We ran r2SCAN, from the optical spectrum on NiAs-type chromium antimonide and found that its plasma frequency of the conduction electrons is 2.99 eV.